Simulation summary

Q: What does a collision-limit estimate on CCSD(T)//PBE0-D3(BJ) give for the gas-phase reaction TiCl2(OH)2 → TiCl2(OH) + OH (remark: not checked against measurements)?
A: The upper-limit estimate of log10(k_∞ / s⁻¹) at T = 200 °C is -29.5, the upper-limit estimate of log10(k_∞ / s⁻¹) at T = 300 °C is -21.3 and the upper-limit estimate of log10(k_∞ / s⁻¹) at T = 400 °C is -15.5.

Task: estimate the a collision-limit estimate on r2SCAN-D4//PBE0-D3(BJ) result for the gas-phase reaction V(NCO)4 → V(NCO)3 + NCO (remark: not checked against measurements).
Answer: upper-limit estimate of log10(k_∞ / s⁻¹) at T = 200 °C -20.7, upper-limit estimate of log10(k_∞ / s⁻¹) at T = 300 °C -13.9 and upper-limit estimate of log10(k_∞ / s⁻¹) at T = 400 °C -9.1

Q: What does a collision-limit estimate on ωB97M(2)//PBE0-D3(BJ) give for the gas-phase reaction TiEt4 → TiEt3 + Et (remark: not checked against measurements)?
A: The upper-limit estimate of log10(k_∞ / s⁻¹) at T = 200 °C is -8.8, the upper-limit estimate of log10(k_∞ / s⁻¹) at T = 300 °C is -3.9 and the upper-limit estimate of log10(k_∞ / s⁻¹) at T = 400 °C is -0.4.

Task: estimate the a collision-limit estimate on CCSD(T)//PBE0-D3(BJ) result for the gas-phase reaction ZrCp2Cl2 → ZrCpCl2 + Cp (remark: not checked against measurements).
Answer: upper-limit estimate of log10(k_∞ / s⁻¹) at T = 200 °C -20.4, upper-limit estimate of log10(k_∞ / s⁻¹) at T = 300 °C -13.3 and upper-limit estimate of log10(k_∞ / s⁻¹) at T = 400 °C -8.2

Task: estimate the a collision-limit estimate on ωB97M-V//PBE0-D3(BJ) result for the gas-phase reaction SnMe3(NEt2) → SnMe3 + NEt2 (remark: not checked against measurements).
Answer: upper-limit estimate of log10(k_∞ / s⁻¹) at T = 200 °C -9.5, upper-limit estimate of log10(k_∞ / s⁻¹) at T = 300 °C -4.5 and upper-limit estimate of log10(k_∞ / s⁻¹) at T = 400 °C -0.9

Task: estimate the a collision-limit estimate on r2SCAN-D4//PBE0-D3(BJ) result for the gas-phase reaction MgCp(NEt2) → MgCp + NEt2 (remark: not checked against measurements).
Answer: upper-limit estimate of log10(k_∞ / s⁻¹) at T = 200 °C -11.3, upper-limit estimate of log10(k_∞ / s⁻¹) at T = 300 °C -6.1 and upper-limit estimate of log10(k_∞ / s⁻¹) at T = 400 °C -2.4

Task: estimate the a collision-limit estimate on ωB97M(2)//PBE0-D3(BJ) result for the gas-phase reaction [Al(SiMe3)3]2 → 2 Al(SiMe3)3 (remark: not checked against measurements).
Answer: upper-limit estimate of log10(k_∞ / s⁻¹) at T = 200 °C 12.1

Q: What does a collision-limit estimate on ωB97M(2)//PBE0-D3(BJ) give for the gas-phase reaction W(CO)5(NMe3) → W(CO)4(NMe3) + CO (remark: not checked against measurements)?
A: The upper-limit estimate of log10(k_∞ / s⁻¹) at T = 200 °C is 0.4, the upper-limit estimate of log10(k_∞ / s⁻¹) at T = 300 °C is 3.7 and the upper-limit estimate of log10(k_∞ / s⁻¹) at T = 400 °C is 6.0.

Task: estimate the a collision-limit estimate on PBE0-D3(BJ) result for the gas-phase reaction CuCp(N2) → CuCp + N2 (remark: not checked against measurements).
Answer: upper-limit estimate of log10(k_∞ / s⁻¹) at T = 200 °C 4.4, upper-limit estimate of log10(k_∞ / s⁻¹) at T = 300 °C 6.7 and upper-limit estimate of log10(k_∞ / s⁻¹) at T = 400 °C 8.3

Task: estimate the a collision-limit estimate on r2SCAN-D4//PBE0-D3(BJ) result for the gas-phase reaction Ti(SH)4 → Ti(SH)3 + SH (remark: not checked against measurements).
Answer: upper-limit estimate of log10(k_∞ / s⁻¹) at T = 200 °C -16.1, upper-limit estimate of log10(k_∞ / s⁻¹) at T = 300 °C -10.1 and upper-limit estimate of log10(k_∞ / s⁻¹) at T = 400 °C -5.8

Task: estimate the a collision-limit estimate on CCSD(T)//PBE0-D3(BJ) result for the gas-phase reaction GaMe2(NiPr2) → GaMe2 + NiPr2 (remark: not checked against measurements).
Answer: upper-limit estimate of log10(k_∞ / s⁻¹) at T = 200 °C -17.4, upper-limit estimate of log10(k_∞ / s⁻¹) at T = 300 °C -10.9 and upper-limit estimate of log10(k_∞ / s⁻¹) at T = 400 °C -6.4

Task: estimate the a collision-limit estimate on r2SCAN-D4//PBE0-D3(BJ) result for the gas-phase reaction MoOCl3 → MoCl3 + O (remark: not checked against measurements).
Answer: upper-limit estimate of log10(k_∞ / s⁻¹) at T = 200 °C -50.8, upper-limit estimate of log10(k_∞ / s⁻¹) at T = 300 °C -39.1 and upper-limit estimate of log10(k_∞ / s⁻¹) at T = 400 °C -30.8

Q: What does a collision-limit estimate on PBE0-D3(BJ) give for the gas-phase reaction GeMe3 → GeMe2 + Me (remark: not checked against measurements; a structure keeps a stray imaginary mode)?
A: The upper-limit estimate of log10(k_∞ / s⁻¹) at T = 200 °C is -5.5, the upper-limit estimate of log10(k_∞ / s⁻¹) at T = 300 °C is -1.4 and the upper-limit estimate of log10(k_∞ / s⁻¹) at T = 400 °C is 1.4.

Task: estimate the a collision-limit estimate on ωB97M-V//PBE0-D3(BJ) result for the gas-phase reaction B(nPr)Cl2 → BCl2 + nPr (remark: not checked against measurements).
Answer: upper-limit estimate of log10(k_∞ / s⁻¹) at T = 200 °C -28.7, upper-limit estimate of log10(k_∞ / s⁻¹) at T = 300 °C -20.2 and upper-limit estimate of log10(k_∞ / s⁻¹) at T = 400 °C -14.2

Task: estimate the a collision-limit estimate on ωB97M(2)//PBE0-D3(BJ) result for the gas-phase reaction Co(MeCp)(C4H6) → Co(MeCp) + butadiene (C4H6: butadiene) (remark: not checked against measurements; far from the other functionals).
Answer: upper-limit estimate of log10(k_∞ / s⁻¹) at T = 200 °C -26.3, upper-limit estimate of log10(k_∞ / s⁻¹) at T = 300 °C -18.1 and upper-limit estimate of log10(k_∞ / s⁻¹) at T = 400 °C -12.3

Task: estimate the a collision-limit estimate on r2SCAN-D4//PBE0-D3(BJ) result for the gas-phase reaction Te(CF3)2 → Te(CF3) + CF3 (remark: not checked against measurements; spin-orbit coupling is treated only roughly).
Answer: upper-limit estimate of log10(k_∞ / s⁻¹) at T = 200 °C -2.5, upper-limit estimate of log10(k_∞ / s⁻¹) at T = 300 °C 1.3 and upper-limit estimate of log10(k_∞ / s⁻¹) at T = 400 °C 4.0

Task: estimate the a collision-limit estimate on r2SCAN-D4//PBE0-D3(BJ) result for the gas-phase reaction Zr(OMe)4(OMe2) → Zr(OMe)4 + Me2O (remark: not checked against measurements).
Answer: upper-limit estimate of log10(k_∞ / s⁻¹) at T = 200 °C 12.3

Task: estimate the a collision-limit estimate on ωB97M-V//PBE0-D3(BJ) result for the gas-phase reaction [In(NMe2)]2 → 2 In(NMe2) (remark: not checked against measurements).
Answer: upper-limit estimate of log10(k_∞ / s⁻¹) at T = 200 °C 5.6, upper-limit estimate of log10(k_∞ / s⁻¹) at T = 300 °C 7.9 and upper-limit estimate of log10(k_∞ / s⁻¹) at T = 400 °C 9.4

Q: What does a collision-limit estimate on PBE0-D3(BJ) give for the gas-phase reaction MnCp(CO)2(SMe2) → MnCp(CO)(SMe2) + CO (remark: not checked against measurements)?
A: The upper-limit estimate of log10(k_∞ / s⁻¹) at T = 200 °C is 1.0, the upper-limit estimate of log10(k_∞ / s⁻¹) at T = 300 °C is 4.2 and the upper-limit estimate of log10(k_∞ / s⁻¹) at T = 400 °C is 6.5.

Task: estimate the a collision-limit estimate on CCSD(T)//PBE0-D3(BJ) result for the gas-phase reaction TaCl4(NHMe) → TaCl4 + NHMe (remark: not checked against measurements).
Answer: upper-limit estimate of log10(k_∞ / s⁻¹) at T = 200 °C -18.1, upper-limit estimate of log10(k_∞ / s⁻¹) at T = 300 °C -11.7 and upper-limit estimate of log10(k_∞ / s⁻¹) at T = 400 °C -7.2

Q: What does a collision-limit estimate on CCSD(T)//PBE0-D3(BJ) give for the gas-phase reaction HfCl → Hf + Cl (remark: not checked against measurements; spin-orbit coupling is treated only roughly)?
A: The upper-limit estimate of log10(k_∞ / s⁻¹) at T = 200 °C is -37.3, the upper-limit estimate of log10(k_∞ / s⁻¹) at T = 300 °C is -28.2 and the upper-limit estimate of log10(k_∞ / s⁻¹) at T = 400 °C is -21.8.

Task: estimate the a collision-limit estimate on ωB97M-V//PBE0-D3(BJ) result for the gas-phase reaction SiCl3(OiPr) → SiCl3 + OiPr (remark: not checked against measurements).
Answer: upper-limit estimate of log10(k_∞ / s⁻¹) at T = 200 °C -35.4, upper-limit estimate of log10(k_∞ / s⁻¹) at T = 300 °C -25.7 and upper-limit estimate of log10(k_∞ / s⁻¹) at T = 400 °C -18.9

Task: estimate the a collision-limit estimate on ωB97M(2)//PBE0-D3(BJ) result for the gas-phase reaction S(OtBu)2 → S(OtBu) + OtBu (remark: not checked against measurements).
Answer: upper-limit estimate of log10(k_∞ / s⁻¹) at T = 200 °C -9.9, upper-limit estimate of log10(k_∞ / s⁻¹) at T = 300 °C -4.5 and upper-limit estimate of log10(k_∞ / s⁻¹) at T = 400 °C -0.8

Q: What does a collision-limit estimate on r2SCAN-D4//PBE0-D3(BJ) give for the gas-phase reaction Zr(NMe2)(OiPr)3 → Zr(OiPr)3 + NMe2 (remark: not checked against measurements)?
A: The upper-limit estimate of log10(k_∞ / s⁻¹) at T = 200 °C is -16.0, the upper-limit estimate of log10(k_∞ / s⁻¹) at T = 300 °C is -9.6 and the upper-limit estimate of log10(k_∞ / s⁻¹) at T = 400 °C is -5.1.